Task: estimate the TASK result for Cs2PbCl2At2 [I4/mmm].
Answer: CBM effective mass 0.38 m_0

Q: What does DFT-r2SCAN give for SrGe2I6 [C2/m, #12] (+1% biaxial strain in the (001) plane)?
A: The CBM effective mass is 0.50 m_0.

Task: estimate the rSCAN result for ordered VSe1.75S0.25 [P3m1, #156] (spins ferromagnetic).
Answer: magnetic moment 0.36 μ_B/atom

Task: estimate the DFT-PBEsol result for TiReCo4 [F-43m, #216].
Answer: cell volume per atom 11.5 Å3/atom

Task: estimate the MACE-MPA-0 (machine-learned potential) result for ThCr2Si2-type NpCo2Si2 (remark: not the ground state).
Answer: cell volume per atom 14.9 Å3/atom

Task: estimate the GW (G0W0 from r²SCAN) result for MgTiCl6 [P3, #143].
Answer: computed electronic band gap 4.12 eV

Q: What does PET-OMat-S (machine-learned potential) give for W2MoCo3 [Pmm2, #25] (remark: without LO-TO splitting)?
A: The ω_max(Γ) is 234 cm-1.

Task: estimate the DFT-PBEsol result for BAlN2 [Pca2_1, #29].
Answer: CBM effective mass 0.66 m_0

Task: estimate the DFT-PBEsol result for Rh3Zn2In [P4/mmm].
Answer: elastic constant C33 273.9 GPa, elastic constant C44 108.0 GPa, polycrystalline Poisson's ratio ν (Hill average) 0.309, longitudinal acoustic velocity (polycrystalline average) 5.287 km s⁻¹, polycrystalline shear wave velocity 2.779 km s⁻¹ and θD from elastic constants 382.6 K

Q: What does DFT-PBEsol give for wurtzite BeTe [P6_3mc, #186]?
A: The θD from elastic constants is 329.9 K.

Q: What does PET-OMat-S (machine-learned potential) give for Zr3TaC2N2 [R-3m, #166]?
A: The lowest zone-centre optic mode frequency (negative when imaginary) is 105.9 cm-1.

Q: What does PET-OMat-S (machine-learned potential) give for Zn3Sn2Se2Te3 [C2/m, #12] (remark: without LO-TO splitting)?
A: The ω_max(Γ) is 228 cm-1.